First-principles data

cubic In2O3, Hf_{In}-V_{In}, charge -1, spin 1/2, on the In site with 6 O at a mean 2.18 Å and the In site with 6 O at a mean 2.19 Å, about C1 symmetry, nucleus: In with 6 O at 2.10 to 2.27 Å, 2.22 Å from the atom with the most spin; r2SCAN on HSE06 geometries (remark: this charge is never the stable one; the isotropic part lacks core polarization); Fermi contact hyperfine parameter a of ¹¹⁵In: -79.3 MHz; axial component of the ¹¹⁵In hyperfine tensor, (A∥ − a_iso)/2: -2.75 MHz